r2SCAN ΔSCF gives a Ga atom (with a share of the trapped electrons; neighbours O at 1.90, 1.92 and 1.97 Å; nearest metal Ga at 2.52 Å; 4.04 Å from the defect) at interstitial H (charge -1; as a hydroxyl; nearest metals Zn at 2.3 Å, Ga at 2.5 Å, Ga at 3.1 Å, Zn at 3.4 Å and Ga at 3.4 Å) in amorphous ternary oxide containing gallium and zinc in a mole ratio of 2 to 1 (remark: not checked against measurements; a learned potential made the glass; metals trap two of the electrons; without the cell's charged background, about 0.2 eV higher per unit of positive charge) a core-level Ga 2p binding-energy shift (relative to its element's mean in the defect-free film) of -0.48 eV.

HSE06 ΔSCF on r2SCAN geometries predicts that a Ga atom (with a share of the trapped electrons; neighbours O at 1.85, 1.93 and 1.98 Å; nearest metal Ga at 2.55 Å; 1.46 Å from the defect) at an O vacancy (charge 0; the missing O was bonded to 2 Ga and 1 Zn; nearest metals Ga at 1.3 Å, Ga at 1.5 Å, Zn at 3.1 Å, Ga at 3.9 Å and In at 3.9 Å) in amorphous InGaZnO4 of low density (5.24 g/cm³) (remark: not checked against measurements; a learned potential made the glass) has a core-level Ga 2p binding-energy shift (relative to its element's mean in the defect-free film) of -0.56 eV.